Within r2SCAN+rVV10, Ni₃CoScAs₄ in P3m1, No. 156 is found to have a volume of 14.9 Å³/atom.